DFT results

Calculations on Ti3S2Se4 in P3m1 (-1% biaxial strain in the (0001) plane) with optB88-vdW yield a cell volume per atom of 21.4 A^3/atom.
With HSE, we obtain for AlGa3N3As in Cm (on the lattice of AlGa3N3P) an average DOS within approximately ±0.2 eV of the Fermi level of 0.028 states/eV per atom.
Calculations on KNaSbH in P3m1 with r²SCAN+D3(BJ)-ATM yield a low-frequency dielectric constant of 10.9.
With PET-MAD-S 1.6 (machine-learned potential), we obtain for tetragonal ZrAu₅P in P4/mmm, #123 a wavenumber of the lowest-lying optical phonon at the Brillouin zone centre (negative if imaginary) of -42.37 1/cm.
Calculations on Ti4Pt4SnSi3 in P-43m with GGA-PBEsol (remark: doubtful) yield a ⟨ε_∞⟩ of 18.66 and a mean long-wavelength refractive index of 4.320.
With GGA-PBEsol, we obtain for SrBi2Sc2O7 in R32 an electron band mass of 1.62 m_e.
Calculations on orthorhombic ZrTaAu₈ in Cmmm, #65 with PET-OMAD-S (machine-learned potential) (remark: without LO-TO splitting) yield an ω_max(Γ) of 207 1/cm.
With rev-vdW-DF2, we obtain for KRhSe2 in R3m (+3% biaxial strain in the (0001) plane) an E_strained − E_unstrained of 15.33 meV atom⁻¹ and a mean in-plane stress σ_∥ (positive = tensile) of 3.371 GPa.
With GGA-PBEsol, we obtain for orthorhombic GaHI in Immm, #71 (remark: without LO-TO splitting) an ω_max(Γ) of 4150 1/cm.
With GGA-PBEsol, we obtain for trigonal TiGe₃C₄ in P3m1, #156 a wavenumber of the lowest-lying optical phonon at the Brillouin zone centre (negative if imaginary) of 97.69 1/cm, a ⟨ε_∞⟩ of 10.65, a lattice contribution to the thermal conductivity normal to the c axis at 300 K of 131.6 W/m-K, an average lattice thermal conductivity of the isotopically pure crystal at 300 K of 211.2 W/m-K and a mean long-wavelength refractive index of 3.263.
With r²SCAN+SOC, we obtain for rhombohedral MgHgSeTe in R3m, #160 (remark: doubtful: it includes the strain energy of another functional's geometry) a heat of formation of -0.76 eV/atom.
With HSE12s, we obtain for tetragonal Zr₂CuZn in P4/mmm, #123 (lattice parameters set to Zr₂AuZn values) an average DOS within approximately ±0.2 eV of the Fermi level of 0.840 states/eV per atom and a mean magnitude of the group velocity on the Fermi surface of 3.514 10⁵ m/s.